Computed values

## zinc-blende GaAs, B–N complex (B_Ga–N_As)
HSE06 hybrid DFT results
E_bind (positive means attraction) for E_F at the VBM: -0.63 eV
E_bind (positive means attraction) for E_F at midgap: -0.63 eV
E_bind (positive means attraction) for neutral defects: -0.63 eV

## Mo0.25Sn0.75Ni3 (Pmmn), substitutionally disordered alloy
r2SCAN meta-GGA results
mean Mo–Ni NN distance: 2.55 Å
mean Sn–Ni NN distance: 2.62 Å